{"compound": "Ti₂PdSi₂", "space_group": "C2/m, no. 12", "system": "neutral Si on the Pd site, 30-atom cell, from the pure elements", "method": "DFT-HSE06", "remark": "doubtful: it includes the strain energy of another functional's geometry", "formation enthalpy [eV]": 1.52}
{"compound": "K2CuIrH6", "space_group": "P-3m1", "method": "DD-PBE0", "calculated widest DOS gap near the Fermi level E_F [eV]": 4.184, "calculated E_gap (HOMO-LUMO) [eV]": 4.184}
{"compound": "HfCo₄Ag", "space_group": "F4̄3m, no. 216", "system": "neutral N interstitial, 24-atom cell, from the pure elements", "method": "r²SCAN+rVV10", "remark": "doubtful: it includes the strain energy of another functional's geometry", "formation enthalpy [eV]": 0.53}
{"compound": "AuCu₅", "space_group": "P6̄2m, no. 189", "system": "neutral Cu monovacancy (next to 2 Au and 10 Cu), 36-atom cell, Cu-rich", "method": "r²SCAN+D3(BJ)", "remark": "doubtful", "formation enthalpy [eV]": 1.03}
{"compound": "L12 TiPt₃", "space_group": "Pm3̄m, no. 221", "system": "Ta-on-Ti substitution, 1 in 8", "method": "DFT-PBEsol", "substitution energy [eV]": 1.04}
{"compound": "MgWRh₂", "space_group": "P4/mmm, no. 123", "method": "DFT-r2SCAN", "N(E) within ~0.2 eV of E_F [states/eV per atom]": 0.570, "mean carrier speed at the Fermi energy [10⁵ m/s]": 5.883}
{"compound": "W₆Ag", "space_group": "R3̄, no. 148", "method": "EAM (force field)", "elastic tensor component C44 [GPa]": 116.7, "Voigt-Reuss-Hill Poisson ratio ν_VRH": 0.279, "polycrystalline longitudinal elastic wave velocity v_l [km/s]": 4.863, "S-wave velocity of the polycrystalline material [km/s]": 2.694, "θ_D from the mean sound velocity [K]": 352.1}
{"compound": "ZrSc₃Co₈Al₄", "space_group": "Pm3̄m, no. 221", "method": "DFT-HSE06", "remark": "doubtful", "DOS spin polarization near E_F [%]": -28.87}
{"compound": "CaLaCuTe₃(010)", "space_group": "P2₁/m, no. 11", "system": "8.6 Å film", "method": "HSE03", "electron affinity [eV]": 3.21}
{"compound": "ZnAlNO", "space_group": "Pca21", "system": "As substituting for N, 1 in 8", "method": "DFT-PBEsol", "substitution energy [eV]": 3.72}
{"compound": "SrTiF₆(001)", "space_group": "Fm3̄m, no. 225", "system": "12.8 Å film", "method": "HISS", "IP [eV]": 11.47}
{"compound": "CuMnBiSe₃", "space_group": "P2₁/m, no. 11", "method": "DFT-PBEsol", "remark": "not the ground state", "G_H [GPa]": 20.20, "Hill Young's modulus E_H [GPa]": 53.85, "maximum spin magnetic moment on a single atom [μ_B]": 4.085, "Voigt-Reuss-Hill Poisson ratio ν_VRH": 0.333, "polycrystalline longitudinal elastic wave velocity v_l [km/s]": 3.308, "S-wave velocity of the polycrystalline material [km/s]": 1.656}